r2SCAN on HSE06 geometries gives a Hf–Hf defect pair (Hf_Al–Hf_Al) in θ-Al2O3 in C2/m (charge +1, spin 1/2, on the Al site with 6 O at a mean 1.93 Å and the Al site with 6 O at a mean 1.93 Å, about Cs symmetry, nucleus: Al with 6 O at 1.84 to 2.01 Å, 3.01 Å from the atom with the most spin, mean of 2 alike) (remark: the isotropic part lacks core polarization) an isotropic ²⁷Al hyperfine coupling a of 12.1 MHz and an axial ²⁷Al hyperfine coupling b (A∥ = a + 2b) of 0.51 MHz.
RPBE gives tellurium impurity at the CSL Σ3 (111)[1-10] symmetric tilt boundary in face-centred cubic copper (one solute atom per 0.66 nm²) (remark: only its sign in r2SCAN was checked against measurements) a Rice-Wang change in the work of separation per solute atom (negative if embrittling) (solute left where the cleavage finds it) of -2.15 eV.
ωB97M-V/SMD//B3LYP-D4 predicts that the Si-H bond of Si(SiH3)F2-H, a cluster model of Si, cleaved in water by OH⁻ with N(CH3)4⁺ (3 further explicit waters, etchant at 1 mol/L, its parts already together, associative path) (remark: this method missed its lab check; no saddle was found, so a constrained structure stands in for it) has an electronic energy of the first transition state relative to the separated reactants (Si-O forms and H transfer) of -24.8 kJ/mol and an electronic energy of the second transition state relative to the separated reactants (Si-H breaks) of -51.0 kJ/mol.
DFT-r2SCAN predicts that Ti substituting for Ru at the Σ9 (221)[1-10] symmetric tilt grain boundary in CsCl-type RuAl (most stable site, one solute atom per 0.80 nm²) has a shortest Ti-Ru distance from the solute of 2.50 Å, a shortest Ti-Al distance from the solute of 2.63 Å, a Bader charge of the Ti solute of 1.27 e, a Hirshfeld magnetic moment of the Ti solute of 0.00 μB and a Voronoi volume of the Ti solute of 14.9 Å³.